triclinic ZnAl3AsSe4 [No. 1] by GGA-PBEsol -> electron band mass 0.16 m₀